Computed values

## C2H5/Ru(10-11), 0.93 nm² cell
optB88-vdW//rev-vdW-DF2 results
mean formation energy per adsorbate (7.6 per nm², against CH4(g) and H2(g)): 1.10 eV
mean formation energy per adsorbate (8.6 per nm², against CH4(g) and H2(g)): 1.34 eV
mean formation energy per adsorbate (9.7 per nm², against CH4(g) and H2(g)): 1.61 eV

## SiICH2CHCH2_ads → SiCH2CHCH2_ads + I_ads on silicon-terminated NiSi2(111)
harmonic transition-state theory on RPBE//rev-vdW-DF2 results
log10 of the forward rate constant in s⁻¹ (200 °C): 10.2
log10 of the forward rate constant in s⁻¹ (300 °C): 10.6
log10 of the forward rate constant in s⁻¹ (400 °C): 10.8
log10 of the backward rate constant in s⁻¹ (300 °C, per site at unit coverages): 10.2

## adsorbed Cl atom on Cl-precovered Mo(321), precoverage 9.0 × 10¹⁴ cm⁻², 1.11 nm² cell
rev-vdW-DF2 results
remark: the layer rearranges into a higher form than its reference, and a lower one may exist
net Bader charge on the adsorbate: -0.51 e
work function change on adsorption: 0.09 eV
highest harmonic wavenumber of the adsorbate: 277 cm-1

## polar o-phase (Pca21) Hf0.5Zr0.5O2 (101) film with 12 layers of metal ions and vacuum on both sides, polar axis c, Hf and Zr in alternate planes, with 3 H2O taken up on each face and 1 × (H⁺ taken off on the positive face and H⁺ added on the negative face) per 37 Å² cell
r2SCAN on r2SCAN+rVV10 geometries results
remark: not checked against measurements
surface energy (mean of both faces, relative to the crystal and free H2O at 0 K): -0.1 J/m²
energy relative to the bulk monoclinic (P21/c) phase and free H2O at 0 K: 27.2 meV per cation
energy of the crystal that it was cut from relative to the bulk monoclinic (P21/c) phase: 54.6 meV per cation
energy change from the bare film (per cell, taking up H2O, negative if favorable): -10.117 eV

## outward diffusion of O at the Ir(111) surface, the most weakly bound atom of an adsorbed layer of 10.3 O atoms/nm² (6 per cell), with the others left on the surface, from its most stable site 2.15 to 4.3 Å deep to that up to 2.15 Å deep
r2SCAN+rVV10 on rescaled rev-vdW-DF2 geometries results
remark: not checked against measurements
overall barrier (without zero-point energy): 2.22 eV

## wz-AlN:Mg,Ti with 8.33% Mg and 8.33% Ti as percentages of all cation sites, (0001) film at -1% biaxial strain, one quasi-random Al40Mg4Ti4N48 cell, single domain
DFT-PBEsol results
remark: not checked against measurements
piezoelectric constant e33: 1.68 C/m²
piezoelectric constant e31: -0.69 C/m²
piezoelectric constant e15: -0.36 C/m²
piezoelectric constant e31,f of a clamped film: -1.32 C/m²

## restructured clean m-HfO2(001) after adsorption of 8.5 HBr molecules per nm², removal of one surface atom as HfBr4(g), 1.05 nm² cell
HSE06//r2SCAN+rVV10 results
remark: not checked against measurements; a rebuilt layer, which a real surface needn't reach; an upper bound
removal energy (at the easiest site found, with any ligands taken from the surface): 0.84 eV

## AlN (aluminum nitride), C_i, charge +3, spin 1/2, about C3v symmetry, nucleus: N with 4 Al at 1.83 to 1.91 Å, 3.41 Å from the atom with the most spin, mean of 3 alike
hybrid DFT (HSE06) results
remark: this charge is never the stable one; a lower, rearranged state exists
net p spin on the atom (in its PAW sphere): 0.004 electrons